Calculated properties

| compound | space group | case | theory | result |
|---|---|---|---|---|
| In2GaAlN4 | Amm2 | +1% uniaxial strain along [100], other dimensions held | AK13 | computed smallest direct gap 1.410 eV |
| Pd3Sb2S8 | P-3m1 | - | r²SCAN+SOC | computed band gap 1.08 eV |